Simulation summary

Within r²SCAN+rVV10, a freestanding (100)-oriented antipolar Pbca Hf$_{0.5}$Zr$_{0.5}$O$_{2}$ thin film with a thickness of 6 cation layers (indexed on a 10.0 × 5.2 × 5.1 Å cell, Hf and Zr in alternate planes, with 1 × (O replaced by NH) on each face per 27 Å² cell) (remark: not checked against measurements) is found to have a mid-film cation–anion polar displacement (in-plane magnitude) of 0.070 angstrom and an out-of-plane polar displacement of cations relative to anions at the film centre (magnitude) of 0.000 angstrom.
a free-standing ZrO$_{2}$ slab (parent phase: tetragonal P42/nmc, orientation: (110), cation layers: 6) (indexed on a 3.6 × 3.6 × 5.2 Å cell, with 2 × (O replaced by 2 F) on each face per 26 Å² cell) was studied in r²SCAN+rVV10 (remark: not checked against measurements; it may have no barrier to the lower form; only metastable), where its mid-film cation–anion polar displacement (in-plane magnitude) equals 0.035 angstrom and its out-of-plane polar displacement of cations relative to anions at the film centre (magnitude) equals 0.002 angstrom.
a substrate-free HfO$_{2}$ film 6 cation layers thick, cut parallel to the (010) plane of the monoclinic P21/c crystal (at +1.5% biaxial strain, bare) was studied in r²SCAN+rVV10 (remark: not checked against measurements), where its mid-film cation–anion polar displacement (in-plane magnitude) equals 0.083 angstrom and its out-of-plane polar displacement of cations relative to anions at the film centre (magnitude) equals 0.000 angstrom.
Within r²SCAN+rVV10, an unsupported (100) slab of rutile TiO$_{2}$ (space group P42/mnm) containing 6 cation layers (bare) (remark: not checked against measurements) is found to have a mid-film cation–anion polar displacement (in-plane magnitude) of 0.093 angstrom and an out-of-plane polar displacement of cations relative to anions at the film centre (magnitude) of 0.000 angstrom.